PBEsol run on Hf2Zr3NbN6 in P3m1, W substituting for Nb, 1 in 4 finished: electronic density of states near the Fermi level (within about 0.4 eV) = 0.294 states/eV per atom
PBEsol run on Sr3P4 in Cc, Se_{P} (8-fold site), sublattice concentration 1/16 finished: lattice parameter along the a axis = 5.756 Å, lattice parameter b = 17.20 Å, lattice parameter c = 7.733 Å, avg. dopant–NN distance (2 neighbors) = 2.603 Å, relative change in volume per atom = 1.095 %
rev-vdW-DF2 run on PtPdSi2 in P21/m, (010) surface plane, thickness t = 5.3 Å finished: work function = 4.89 eV
PBE0 run on AlAsN2O in Cc, Hg_{Al}, sublattice concentration 1/6 finished: computed largest energy gap near the Fermi level = 2.908 eV, computed occupied-unoccupied gap = 1.824 eV, cell spin magnetic moment = 1 μ_B, largest atomic spin magnetic moment = 0.367 μ_B
PBEsol run on 1T-NiTe2 in P-3m1, Pt substituting for Ni, 1 in 9 (remark: doubtful) finished: ΔE_sub = -0.29 eV
PET-MAD-S 1.6 (machine-learned potential) run on orthorhombic IrSi finished: ΔEf = -0.74 eV atom⁻¹ [observed: formation enthalpy -133.89 kJ/mol]
PBEsol run on ordered Ta0.5Nb0.5P in Imm2, (100) surface plane, thickness t = 8.3 Å finished: E_surf = 3.06 J/m²
Stillinger-Weber (force field) run on Cd3TeSe2 in Cm finished: V/N = 29.7 Å^3/atom
PBEsol run on W in Im-3m, neutral W interstitial, 32-atom cell finished: electronic density of states near the Fermi level (within about 0.4 eV) = 0.553 states/eV per atom
PBEsol run on ordered Ga0.5Al0.5Sb in R3m finished: V/N = 28.8 Å^3/atom
PBE run on La2AuZn in P4/mmm, (110) surface plane, thickness t = 5.4 Å finished: E_surf = 0.80 J/m²
PBE0 run on LaAlO3 in Imma finished: computed band gap = 6.00 eV [observed: LaAlO3 (amorphous): band gap 5.6 eV]
PBE run on bcc In, (001) surface plane, thickness t = 17.2 Å finished: electronic density of states near the Fermi level (within about 0.2 eV) = 0.491 states/eV per atom
PBE+D3(BJ) run on ordered InAs0.5Sb0.5 in Pmn21, (100) surface plane, thickness t = 9.1 Å finished: VBM depth below vacuum = 4.66 eV
PBEsol run on Pd2Ni3 in C2/m, (100) surface plane, thickness t = 11.0 Å finished: magnetic moment per atom = 0.56 μ_B/atom
rev-vdW-DF2 run on BAs in P63/mmc, 2D slab, layer count 1 finished: computed lowest direct bandgap = 0.778 eV [observed: bulk BAs (F-43m): smallest direct gap 4.12 eV (298 K, ellipsometry)]
PBE run on Na3ClI2 in P-3m1, V_{Na}^0 (next to 3 Cl and 3 I), supercell size: 24 atoms, reference: pure elements finished: formation energy = 3.36 eV
r²SCAN run on ordered Al0.375Ga0.625Te0.25Se0.25S0.5, 2D slab (remark: doubtful) finished: VBM depth below vacuum = 5.74 eV
PBEsol run on Al6P4AsSb in Cm, S substituting for P (site 2 of 4), 1 in 12 finished: lattice parameter along the a axis = 14.67 Å, lattice parameter b = 3.993 Å, lattice parameter c = 9.409 Å, avg. dopant–NN distance (4 neighbors) = 2.442 Å, relative change in volume per atom = -0.196 %
HSE06@PBE run on orthorhombic SiS2, Sn_{Si}, sublattice concentration 1/16 finished: computed largest energy gap near the Fermi level = 3.538 eV, computed occupied-unoccupied gap = 3.538 eV
LDA run on ordered Sn0.25Si0.25Ge0.5 in P-4m2, V_{Si}^0, supercell of 32 atoms finished: mean outward relaxation of the nearest neighbours around the defect = -0.408 Å, largest displacement magnitude among host-lattice atoms = 0.451 Å
MACE-MPA-0 (machine-learned potential) run on ordered RuGe0.25Si0.75 in R3 finished: bulk modulus B = 171 GPa
PBEsol run on rock-salt HfN in Fm-3m, (001) surface, 4.5 Å film finished: electronic density of states near the Fermi level (within about 0.2 eV) = 0.485 states/eV per atom
PBE+D3(BJ) run on BiSbSTe2 in C2/m, 2D slab, layer count 1 finished: ΔEf = -0.19 eV atom⁻¹
PBE run on NaBiCl4, 2D slab finished: VBM depth below vacuum = 7.50 eV
SevenNet-0 (machine-learned potential) run on ordered Sn0.5Ge0.5AlO3 in R3 finished: c44 = 48.77 GPa, highest phonon frequency at q = 0 for the cell used in the calculation = 725.9 1/cm, isotropic Poisson ratio (VRH) = 0.320, longitudinal sound speed in the polycrystalline material = 6.720 km/s, aggregate shear-wave velocity VS = 3.457 km/s, Debye temperature from elastic constants = 526.5 K
r²SCAN run on α-quartz GeO2 in P3221, (0001) surface, 7.7 Å film finished: E_vac − E_CBM = 5.50 eV
PBEsol run on NbC in I4/mmm, O_{i}^0, (001)-oriented, in-plane biaxial strain of -0.8%, supercell size 32 atoms finished: electronic density of states near the Fermi level (within about 0.4 eV) = 0.331 states/eV per atom
PBEsol run on zincblende AlP in F-43m, (110) surface plane, thickness t = 3.9 Å finished: computed band gap = 2.19 eV [observed: bulk AlP (zincblende, F-43m): band gap 2.45 eV (298 K, indirect)]
PBE run on CoPd in R-3m, (11-20) surface plane, thickness t = 5.4 Å finished: E_surf = 1.68 J/m²
LDA run on ordered Mg0.5Zn0.5Cl2 in P-1 finished: V/N = 20.5 Å^3/atom
PBE run on ordered Mg0.5Zn0.5WO4 in P2, vanadium on the W site (site 2 of 2), sublattice concentration 1/4 finished: cell spin magnetic moment = 1 μ_B, largest atomic spin magnetic moment = 0.209 μ_B